Within rigid-ion Morse (force field), MgZnSiO₄ [#12] (-2% axial strain in the [010] direction) is found to have an E_strained − E_unstrained of 1.045 meV atom⁻¹ and a uniaxial stress (tension positive) of -1.654 GPa.
A 2D form of Zr₂S₂SeTe (under an in-plane biaxial strain of +1.5%) was studied in PET-MAD-S 1.6 (machine-learned potential), where its E_strained − E_unstrained equals 4.702 meV atom⁻¹ and its average in-plane stress σ2D (+ tensile, − compressive) equals 1.173 N/m.
Cu2O [Pn-3m] (+1% uniaxial strain along [110]) was studied in MACE-MPA-0 (machine-learned potential), where its E_strained − E_unstrained equals 0.094 meV atom⁻¹ and its uniaxial stress (tension positive) equals 0.228 GPa.
Within MACE-MPA-0 (machine-learned potential), titanium orthosilicate [#3] ((001) in-plane biaxial strain of +1.2%) is found to have an E_strained − E_unstrained of 0.613 meV atom⁻¹ and a mean in-plane normal stress in the tension-positive convention of 0.509 GPa.
Within PET-OMAD-S (machine-learned potential), BaAlGe [#187] ((0001) in-plane biaxial strain of +2.25%) is found to have an E_strained − E_unstrained of 9.724 meV atom⁻¹ and a mean in-plane normal stress in the tension-positive convention of 2.333 GPa.
Within CHGNet 0.3.0 (machine-learned potential), rhombohedral Ba₂BiTaO₆ ((101̄0) in-plane biaxial strain of -3%) is found to have an E_strained − E_unstrained of 10.70 meV atom⁻¹ and a mean in-plane normal stress in the tension-positive convention of -3.937 GPa.
Within EAM (force field), NiCo₅Pd₂ [#156] ((0001) in-plane biaxial strain of +3%, no out-of-plane cell relaxation) is found to have an E_strained − E_unstrained of 25.28 meV atom⁻¹ and a mean in-plane normal stress in the tension-positive convention of 10.35 GPa.
Within EAM (force field), TaWCo₆ [#187] (-3% strain along [0001], no Poisson relaxation) is found to have an E_strained − E_unstrained of 13.12 meV atom⁻¹ and a uniaxial stress (tension positive) of -11.90 GPa.
Within r2SCAN, In₆PNAs₂Sb₂ [#8] (shear strain of +2.4% between the [100] and [010] directions) is found to have an E_strained − E_unstrained of 1.732 meV atom⁻¹ and a shear stress of 0.844 GPa.
Within PET-OMAD-S (machine-learned potential), zinc-blende beryllium selenide [#216] (+2% strain along [110], no Poisson relaxation) is found to have an E_strained − E_unstrained of 3.018 meV atom⁻¹ and a uniaxial stress (tension positive) of 2.846 GPa.
TiTaNbAl₉ [#42] (shear strain of +3% between the [001] and [010] directions) was studied in SevenNet-0 (machine-learned potential), where its E_strained − E_unstrained equals 1.112 meV atom⁻¹ and its shear stress equals 0.760 GPa.
willemite-II Si3N4 [I-43d] (+2% uniaxial strain along [001], other dimensions held) was studied in SevenNet-0 (machine-learned potential), where its E_strained − E_unstrained equals 4.502 meV atom⁻¹ and its uniaxial stress (tension positive) equals 7.346 GPa.